We ran rev-vdW-DF2 on the band of the antisymmetric deformation of CH3 bonded to N (mixed with the umbrella of CH3 bonded to N; the higher in wavenumber of 2 such; 15 modes per cell) at the reacting site after the step Ti(NMe2)4 → Ti(NMe2)3* + NMe2* on Ru(0001) covered by a quarter monolayer of hcp-hollow O in a (2×2) structure (lateral cell size 1.0 nm²) (remark: such values missed their lab check in r2SCAN+rVV10; the product may have lower forms) and found that its harmonic band position averaged over modes with intensities as weights is 1431 cm⁻¹. We ran RPBE//rev-vdW-DF2 on the dissociation of adsorbed H₂O₂ into adsorbed OOH and H on CO-precovered Rh(111) (9.9 CO per nm²) (simulation cell of 1.01 nm² in the surface plane) (remark: an adsorbed state may be short-lived) and found that its activation energy of the reverse reaction from the separately adsorbed products is 0.71 eV. When carbon substituting for oxygen adjacent to magnesium substituting for aluminum (C(O)–Mg(Al)) in sapphire (alumina) (charge -1, spin 1, about C1 symmetry, nucleus: O with 4 Al at 1.85 to 2.00 Å, 2.66 Å from the atom with the most spin) is calculated with DD-PBE0 on HSE06 geometries, the a_iso(¹⁷O) is -10.3 MHz, the anisotropic part b of the ¹⁷O hyperfine interaction (A∥ = a_iso + 2b) is -3.52 MHz, the oxygen-17 quadrupole coupling constant (QCC) is 2.68 MHz and the spin density integrated over the atom's Voronoi cell is 0.041 electrons. We ran rev-vdW-DF2 on atomic fluorine on W(110) (6 F* per cell, areal density 10.5 nm⁻², weakest-binding F at its minimum-energy site, other F* staying adsorbed) and found that its largest F-induced displacement of a host atom (all F atoms in the cell combined) is 0.16 Å and its substrate deformation energy per supercell caused by all its F atoms is 0.55 eV. When zirconium substituting for indium adjacent to interstitial oxygen (Zr(In)–Oᵢ) in c-indium oxide (charge -1, on the In site with 6 O at 2.13 to 2.23 Å, atom: O with 1 Zr at 2.02 Å, 3 In at 2.14 to 2.40 Å and 4 O at 2.47 to 2.59 Å, part of the defect) is calculated with PBEsol ΔSCF on r2SCAN geometries (remark: such values missed their lab check), the O 1s core-electron binding energy shift (ΔCEBE) relative to the pristine lattice is -1.33 eV. When rutile TiO2 with 1 Mg for Ti and 1 O vacancy in 8 formula units (lowest arrangement found, (110) film clamped to the lattice of SnO2, space group P1, the ideal rutile cell's axes a ≤ b) is calculated with PBEsol (remark: not checked against measurements; for one orientation of the dopants; the film keeps a shear from its dopants' order), the lattice constant a is 4.595 Å, the unit-cell dimension b is 4.605 Å and the c is 3.212 Å. When the gas-phase dissociative electron attachment e⁻ + Ni(OH)(dmap) → Ni(OH) + dmap⁻ (dmap: 1-dimethylamino-2-propoxo) is calculated with PBE0-D3(BJ)//ωB97X-D3(BJ) (remark: not checked against measurements), the thermochemical threshold Eth(0 K) is 2.70 eV. We ran harmonic transition-state theory on rev-vdW-DF2 on the reaction Al(CH3)2Cl* → Al(CH3)2* + Cl* on Al-terminated θ-CuAl2(001) precovered with 1.1 iPr-amd per nm² (1.83 nm² cell, iPr-amd: N,N'-diisopropylacetamidinate) (remark: this method missed its lab check on clean surfaces' barriers; may be too fast, as any rise to the separated fragments isn't counted) and found that its log10(kf/s⁻¹) at 200 °C is 10.4, its log10(kf/s⁻¹) at 300 °C is 10.8, its log10(kf/s⁻¹) at 400 °C is 11.1 and its log10(sr) at 300 °C, with sr the reactive sticking coefficient without blocking by the layer is 0.0. When an interstitial H atom near the interface of In₀.₅Ga₀.₅P strained in-plane to GaAs(001) (depth 4.2 Å in GaAs from interface 1, 1 As + 1 Ga neighbours for q = +1, 1 Ga for q = -1) is calculated with TASK (remark: one site in one model; a metastable level in HSE06; the same calculation in HSE06 missed its lab check), the Et − Ev (+1/0), GaAs is 1.19 eV. We ran ωB97M-V/C-PCM//B3LYP-D4 on the H₂O₂ + Al(OH)₂(PH₂)(H₂O) reaction yielding H₂O + Al(OH)₂(OPH₂)(H₂O) in water (1 M undissociated species in pure water, implicit solvent only) (remark: checked against only a few measurements) and found that its reaction Gibbs energy ΔrG at 25 °C is -414.1 kJ/mol. We ran r2SCAN+rVV10//rev-vdW-DF2 on HCO on the Ir(211) surface at a hexafluoroacetylacetonate precoverage of 1.6 nm⁻² (1.82 nm² cell, hfac: hexafluoroacetylacetonate) (remark: the same calculation in rev-vdW-DF2 missed its lab check on clean surfaces; the clean surface's cell may differ in width) and found that its adsorption energy difference from the bare surface (positive if weaker) is -0.01 eV. We ran HSE06 on Ca on Ga's site with added H near the interface of Al2O3 on GaN(0001) (depth 3.3 Å in the GaN, Ga-polar (0001) face against Al₂O₃, interface 1) (remark: one site in one model) and found that its total spin moment in charge state +2 is 0.00 μB.